Calculations on monolayer PtSe2 on a polar monolayer of α-In2Se3-type In2Te3 (2×2 on √3×√3 cells, rotated by 30°, the polar layer strained to fit, the polar layer's dipole towards PtSe2, which lies on its fourfold side) with rev-vdW-DF2 with spin-orbit coupling (remark: not checked against measurements) yield a PtSe2 CBM referenced to the vacuum level on the polar-layer side of -5.152 eV.